Li3MnScTiO6 [C2] was studied in r2SCAN+U, where its bulk modulus equals 114 GPa. orthorhombic Pt2 Sb1 Sn1 [Pmmn] was studied in r²SCAN, where its bulk modulus equals 142 GPa. Within r²SCAN, hexagonal C1 Ca1 Ni3 Zn1 [P6/mmm] is found to have a volume of 13 Å³ per atom. Within evGW0 from r2SCAN, monoclinic Ge1 O5 S1 [C2/c] is found to have a least direct gap by evGW0 of 7.23 eV. Within r2SCAN+rVV10, rhombohedral B2 Ba1 O6 Si1(10-14) [R-3] is found to have a semilocal ionisation energy of 6.85 eV and a semilocal electron affinity of 1.38 eV. Be7P3ON9 [Pmm2] was studied in HSE06, where its calculated band gap equals 4.2 eV. Within HSE06, cubic Br7 Pb1 Rb8 [P-43m] is found to have a calculated least direct gap of 2.05 eV and a calculated band gap with spin-orbit coupling of 1.78 eV. As measured, Ga2 Hg1 S4 (I-4) has a smallest direct gap of 2.84 eV, a band gap of 2.84 eV (defect chalcopyrite, 298 K) and a density of 5 g/cm³ (defect chalcopyrite). Within HSE06+D3, tetragonal Ga2 Hg1 S4 [I-4] is found to have a calculated least direct gap of 2.79 eV, a calculated band gap with spin-orbit coupling of 2.76 eV, a density of 5.10 g/cm³ and an energy above competing phases of -36 meV/atom.